Calculated properties

Ba24CuHf5O36 (space group P-1) / r²SCAN0 / ρ_calc: 6.77 g cm⁻³ / decomposition energy (negative if stable): 79 meV per atom